First-principles data

| Formula | Space group | Case | Theory | Remark | Theoretical E_gap [eV] | experiment |
|---|---|---|---|---|---|---|
| K2BaSrAs2 | P-6m2 | - | DD-RSH-CAM with spin-orbit coupling | - | 1.37 | - |
| Bi2O3 | C2/c | - | r²SCAN+rVV10 | - | 2.53 | Bi2O3 (α): band gap = 2.85 eV (indirect) |
| Cs2LiScBr6 | P-3m1 | - | r²SCAN+rVV10 | - | 3.48 | - |
| AlSi2As | I-42d | - | r²SCAN+rVV10 | - | 0.65 | - |
| LiPrPtSn | F-43m | start: HSE06 | GW (G0W0 from HSE06) | 4f levels left out | 0.90 | - |
| CaRhO3 | Cmcm | - | r²SCANh | - | 1.02 | - |
| tetragonal LaOF | - | - | HSE06 | - | 6.36 | - |
| K3TiAs2 | Ibam | - | r²SCAN | - | 0.63 | - |
| Sr3SiO4I2 | C2/c | - | PBE | - | 3.79 | - |
| ZnGaAsTe | Pmn21 | - | HSE06 | - | 1.35 | - |
| CsAgFeF6 | P4/nmm | - | r²SCAN+U | - | 0.58 | - |
| Ca5Lu4O11 | C2/m | - | HSE06 | - | 5.12 | - |
| SrFe2Se4 | I-4 | - | r²SCAN | - | 0.46 | - |
| 1T-TaSe2 | P-3m1 | - | PBE | - | 0.00 | TaSe2 (2H, P63/mmc): band gap = 0 eV (a metal, no gap) |
| Li5Ca2Zr3N7 | R3m | - | HSE06 | - | 1.56 | - |
| AgCuB2S4 | Pc | - | HSEsol | - | 3.38 | - |
| Na3Au2O4F | C2/m | - | DD-r²SCANH with spin-orbit coupling | - | 4.27 | - |
| Li3N | R3m | - | HSE06 | - | 2.82 | Li3N (P6/mmm): band gap = 2.2 eV (300 K) |
| AuGaSe2 | Ibam | - | r²SCAN+rVV10 | - | 0.54 | - |
| ZnInSnN3 | Cm | - | r²SCANh | - | 0.64 | - |
| BiInS2 | P21/m | - | r²SCAN+rVV10 | - | 0.00 | - |
| RuCuAl2 | Fm-3m | - | r²SCAN | - | 0.00 | - |
| GaAsO3 | P-31c | - | HSE06 | - | 4.93 | - |
| Li4Ni3Fe4O11 | P1 | - | r²SCAN+U | - | 2.44 | - |
| Sc2ZnGa | P4/mmm | - | r²SCAN | - | 0.00 | - |
| SrCaPd2Ge2 | P21 | - | r²SCAN | - | 0.00 | - |
| CsBi2F7 | P-3m1 | - | G0W0 with spin-orbit coupling | - | 6.58 | - |
| TlNO3 | Pnma | - | r²SCAN+rVV10 | - | 3.66 | - |
| Hf2Re3Os | P63/mmc | - | r²SCAN | - | 0.00 | - |
| Cr2V3Se6 | R-3 | - | HSE06 | - | 1.33 | - |
| CsScTe2 | R-3m | - | r²SCAN+rVV10 | - | 1.07 | - |
| MgGe5As2 | P-4m2 | - | HSE06 | - | 0.00 | - |